Within HSE06, a tantalum substitutional (Ta_Ge) in diamond-cubic Ge in Fd-3m (global-minimum configuration found for each charge state) is found to have a charge-state -1 relaxation volume, Fermi level pinned to the valence band edge of 10.1 Å3, a charge-state -1 relaxation volume, Fermi level pinned to the conduction band edge of 2.0 Å3, a strain derivative of the defect formation energy, dE_f/dε, for biaxial tension in the (001) plane, q = -1, EF at the VBM of -60 meV/% and a dE^f/dε under [110] uniaxial tension, charge state -1, EF = EV of -29 meV/%.

Within r²SCAN, carbon replacing nitrogen (C_N) in cubic ZrN (remark: not checked against measurements) is found to have a trace of the relaxation volume tensor of 2.1 Å3, a rate of change of formation energy with (001) in-plane biaxial tensile strain of -54 meV/% and a strain derivative of the defect formation energy under uniaxial tension along [100] of -22 meV/%.